Si₃Ge (P-4m2) doped with bismuth to 7.5×10²⁰ cm⁻³ (2.08% of the silicon sites), ordered alloy, periodic array of neutral dopants, site beside 2 Si and 2 Ge, at the undoped r2SCAN lattice, site symmetry mm2, no spin-orbit coupling / HSE06 on r2SCAN geometries (remark: not checked against measurements; another form is close in energy, and other methods may prefer it) / shift of the valence band edge on doping (aligned at the host's cores) -0.025 eV / spectral weight kept by the valence band edge 98 % / share of the valence band edge on Bi 2.8 % / shift of the conduction band edge on doping (aligned at the host's cores) -0.054 eV / spectral weight kept by the conduction band edge 98 % / share of the conduction band edge on Bi 1.9 %
C2/m β-Ga₂O₃ with 8.33% Nb-for-Ga substitution (3.2×10²¹ dopants per cm³), neutral dopants periodically arranged on C_s sites with 6-fold oxygen coordination, undoped lattice constants from r2SCAN, SOC omitted / r²SCAN (remark: not checked against measurements; dopant states pin the Fermi level, so the carrier count is an estimate) / shift of the valence band edge on doping (aligned at the host's cores) -0.101 eV / spectral weight kept by the valence band edge 95 % / share of the valence band edge on Nb 0.2 % / spin splitting of the valence band edge (minority minus majority) 0.014 eV / shift of the conduction band edge on doping (aligned at the host's cores) 0.148 eV / spectral weight kept by the conduction band edge 54 %
F-43m GaAs containing 8.1×10²⁰ cm⁻³ of S_As defects (3.7% of As sites), periodic neutral impurities, r2SCAN lattice of the undoped host, spin-orbit coupling neglected / TASK on r2SCAN geometries (remark: not checked against measurements) / shift of the valence band edge on doping (aligned at the host's cores) -0.083 eV / spectral weight kept by the valence band edge 97 % / share of the valence band edge on S 1.2 % / shift of the conduction band edge on doping (aligned at the host's cores) -0.238 eV / spectral weight kept by the conduction band edge 74 % / share of the conduction band edge on S 5.7 %
vanadium-doped 2H-WSe₂ (P63/mmc) at a doping level of 5.0×10²⁰ atoms/cm³ (3.12% W-site substitution), bulk layered material, ordered neutral dopants, lattice constants fixed at pristine r2SCAN+rVV10 values, SOC neglected / LAK on r2SCAN+rVV10 geometries (remark: not checked against measurements) / shift of the valence band edge on doping (aligned at the host's cores) 0.073 eV / spectral weight kept by the valence band edge 96 % / share of the valence band edge on V 7.2 % / shift of the conduction band edge on doping (aligned at the host's cores) 0.026 eV / spectral weight kept by the conduction band edge 99 % / share of the conduction band edge on V 3.6 %
Ge-doped SnO₂ (P42/mnm, 4.17% of Sn sites substituted, 1.1×10²¹ cm⁻³), periodic neutral impurities, r2SCAN lattice of the undoped host, spin-orbit coupling neglected / LAK on r2SCAN geometries (remark: not checked against measurements) / shift of the valence band edge on doping (aligned at the host's cores) 0.060 eV / spectral weight kept by the valence band edge 97 % / share of the valence band edge on Ge 0.0 % / shift of the conduction band edge on doping (aligned at the host's cores) -0.085 eV / spectral weight kept by the conduction band edge 99 % / share of the conduction band edge on Ge 3.0 %
Si (Fd-3m) with Bi on 0.463% of the Si sites (2.3×10²⁰ cm⁻³), periodic array of neutral dopants, at the undoped r2SCAN lattice, no spin-orbit coupling / r²SCAN (remark: not checked against measurements) / shift of the valence band edge on doping (aligned at the host's cores) -0.010 eV / spectral weight kept by the valence band edge 100 % / share of the valence band edge on Bi 0.8 % / shift of the conduction band edge on doping (aligned at the host's cores) -0.030 eV / spectral weight kept by the conduction band edge 97 % / share of the conduction band edge on Bi 2.1 %
2H-phase MoS₂ (P63/mmc) with 6.25% substitution of Br for S (dopant density 2.3×10²¹ cm⁻³), bulk layered material, ordered neutral dopants, lattice constants fixed at pristine r2SCAN+rVV10 values, SOC neglected / r2SCAN on r2SCAN+rVV10 geometries (remark: not checked against measurements; its carriers are neither clearly free nor bound) / shift of the valence band edge on doping (aligned at the host's cores) -0.042 eV / spectral weight kept by the valence band edge 97 % / share of the valence band edge on Br 0.4 % / shift of the conduction band edge on doping (aligned at the host's cores) -0.186 eV / spectral weight kept by the conduction band edge 88 % / share of the conduction band edge on Br 4.2 %
F-43m InP containing 3.1×10²⁰ cm⁻³ of Be_In defects (1.56% of In sites), neutral dopants in a periodic supercell, lattice constants fixed at the undoped r2SCAN+rVV10 values, without SOC / r²SCAN (remark: not checked against measurements) / shift of the valence band edge on doping (aligned at the host's cores) 0.020 eV / spectral weight kept by the valence band edge 99 % / share of the valence band edge on Be 0.2 % / shift of the conduction band edge on doping (aligned at the host's cores) 0.025 eV / spectral weight kept by the conduction band edge 100 % / share of the conduction band edge on Be 0.3 %
R3m InGaZnO₄ with Zr substituted for 4% of the Ga atoms (4.9×10²⁰ cm⁻³), Ga and Zn on separate crystal planes, periodically arranged neutral dopants, cell fixed to the undoped r2SCAN one, spin-orbit interaction omitted / r²SCAN (remark: not checked against measurements) / shift of the valence band edge on doping (aligned at the host's cores) -0.014 eV / spectral weight kept by the valence band edge 97 % / share of the valence band edge on Zr 0.1 % / shift of the conduction band edge on doping (aligned at the host's cores) 0.022 eV / spectral weight kept by the conduction band edge 98 % / share of the conduction band edge on Zr 0.3 %
GaN (P63mc) with Ge on 2.78% of the Ga sites (1.2×10²¹ cm⁻³), periodic array of neutral dopants, at the undoped r2SCAN lattice, no spin-orbit coupling / HSE06 on r2SCAN geometries (remark: not checked against measurements) / shift of the valence band edge on doping (aligned at the host's cores) -0.045 eV / spectral weight kept by the valence band edge 97 % / share of the valence band edge on Ge 0.2 % / shift of the conduction band edge on doping (aligned at the host's cores) -0.217 eV / spectral weight kept by the conduction band edge 99 % / share of the conduction band edge on Ge 2.4 %
F-43m GaAs containing 6.9×10²⁰ cm⁻³ of Sn_Ga defects (3.12% of Ga sites), periodic neutral impurities, r2SCAN lattice of the undoped host, spin-orbit coupling neglected / r²SCAN (remark: not checked against measurements) / shift of the valence band edge on doping (aligned at the host's cores) -0.043 eV / spectral weight kept by the valence band edge 100 % / share of the valence band edge on Sn 0.8 % / shift of the conduction band edge on doping (aligned at the host's cores) -0.074 eV / spectral weight kept by the conduction band edge 95 % / share of the conduction band edge on Sn 3.7 %
InGaZnO4 (R3m) with Sn on 11.1% of the Zn sites (1.4×10²¹ cm⁻³), crystal with Ga and Zn in separate layers, periodic array of neutral dopants, at the undoped r2SCAN lattice, no spin-orbit coupling / HSE06 on r2SCAN geometries (remark: not checked against measurements; its carriers just fill a band of the ordered array, and might be free in a random alloy) / shift of the valence band edge on doping (aligned at the host's cores) -0.146 eV / spectral weight kept by the valence band edge 82 % / share of the valence band edge on Sn 0.2 % / shift of the conduction band edge on doping (aligned at the host's cores) -0.599 eV / spectral weight kept by the conduction band edge 85 % / share of the conduction band edge on Sn 12 %